Computed values

We ran vdW-DF2 on the HNMe2 + clean TiC(100) adsorption system (molecularly adsorbed at 0.82 per nm²) and found that its shortest bond from adsorbate N to surface Ti is 2.44 Å.